{"compound": "CsMgH3", "space_group": "#166", "system": "point defect Cu_Mg, site 6c at 0 0 0.38", "method": "r²SCAN with HSE06 band edges", "remark": "further charges may be stable", "ZPL for capture of a valence-band hole (initial charge state 0) [eV]": 2.33, "relaxation energy for hole capture in charge state 0 [eV]": 1.51}
{"compound": "rhombohedral molybdenum disulfide", "system": "point defect V_S, site 3a at 0 0 0.42", "method": "DD-RSH-CAM", "ZPL for capture of a valence-band hole (initial charge state -1) [eV]": 0.76, "relaxation energy for hole capture in charge state -1 [eV]": 0.10, "mean energy of the phonons coupled to hole capture by a centre of charge -1 [meV]": 27, "lower limit of the Huang-Rhys parameter for hole capture at q = -1": 3.6, "classical barrier for nonradiative hole capture in charge state -1 [eV]": 1.10, "emission maximum assuming radiative hole capture by a center of charge -1 [eV]": 0.66}
{"compound": "fluorite ceria", "system": "point defect C_O", "method": "r²SCAN with HSE06 band edges", "remark": "further charges may be stable", "ZPL for capture of a valence-band hole (initial charge state -1) [eV]": 2.33, "relaxation energy for hole capture in charge state -1 [eV]": 0.52, "mean energy of the phonons coupled to hole capture by a centre of charge -1 [meV]": 45, "lower limit of the Huang-Rhys parameter for hole capture at q = -1": 11.5, "classical barrier for nonradiative hole capture in charge state -1 [eV]": 1.56, "emission maximum assuming radiative hole capture by a center of charge -1 [eV]": 1.81}
{"compound": "Ba3Hf2O7", "space_group": "I4/mmm", "system": "Hf vacancy", "method": "r²SCAN with HSE06 band edges", "zero-phonon line energy E_ZPL for capture of an electron by the defect with charge -3 [eV]": 3.18, "relaxation energy E_rel (electron capture, initial charge -3) [eV]": 0.86, "average phonon energy ⟨ħω⟩ for electron trapping at a defect of charge -3 [meV]": 37, "HR factor S, lower limit (e⁻ capture, charge state -3)": 23.0, "classical electron capture barrier for charge state -3 [eV]": 1.57, "photoluminescence peak energy for radiative recombination of a conduction-band electron with the defect in charge state -3 [eV]": 2.32}